Calculated properties

At the rev-vdW-DF2//r²SCAN+rVV10 level, the reaction Si3H8(g) → SiH(SiH3)2* + H* (dissociative adsorption) at two neighbouring rebonded atoms at a step's foot (bare Si and bare Si) on rebonded SB steps on clean Si(001)-(2×1) (surface cell area 4.73 nm²) (remark: r2SCAN+rVV10 missed its lab check on barriers; other bonds change too; the steps were kept buckled, though a level form with spins is lower in some methods) shows an activation barrier from the adsorbed state of 0.17 eV, a relative energy of the transition state (zero = separated reactants) of -0.69 eV and an effective energy barrier (largest climb from any state to any later state on the path) of 0.17 eV.

At the rev-vdW-DF2//r²SCAN+rVV10 level, the etch step (*O)3Si(OH) + HCl(g) + H2O(g) → (*O)3SiCl + H2O(g) + H2O(g) (HCl replacing OH, with H2O as the proton's relay) on OH-covered SiO2 (101) surface (α-cristobalite model) with 4.9 (Si-O)3Si-OH groups per nm² (surface unit cell of 1.63 nm²) (remark: r2SCAN+rVV10 missed its lab check on barriers; a higher saddle may lie on the way; the saddle covers only a later part of the step) shows an intrinsic activation energy (relative to the adsorbed reactant) of 1.41 eV, an apparent activation barrier relative to the separated reactants of 0.12 eV and an overall barrier including desorption (largest rise from any state to a later one) of 1.47 eV.